Calculated properties

r²SCAN+rVV10 gives AbA/CaC/AcA/CaC/AbA-stacked 5-layer MoS2 (sites lettered from the bottom, anions in capitals) (remark: not checked against measurements) a conduction band edge Ec at 0.53 of the Γ–K distance from the zone center, relative to the vacuum level on the upper side of -4.468 eV, a layer 1 contribution to the CBM (layers counted from the bottom) of 5 %, a layer 2 contribution to the CBM (layers counted from the bottom) of 25 %, a layer 3 contribution to the CBM (layers counted from the bottom) of 39 %, a layer 4 contribution to the CBM (layers counted from the bottom) of 25 % and a layer 5 contribution to the CBM (layers counted from the bottom) of 5 %. r²SCAN+rVV10 predicts that a 5-layer stack of BN in Ab Bc Cb Ac Ca stacking (sites lettered from the bottom, anions in capitals) (remark: not checked against measurements) has a conduction band edge at M with respect to the vacuum level above the slab of -1.368 eV, a layer 1 contribution to the CBM (layers counted from the bottom) of 8 %, a layer 2 contribution to the CBM (layers counted from the bottom) of 36 %, a layer 3 contribution to the CBM (layers counted from the bottom) of 38 %, a layer 4 contribution to the CBM (layers counted from the bottom) of 15 % and a layer 5 contribution to the CBM (layers counted from the bottom) of 2 %.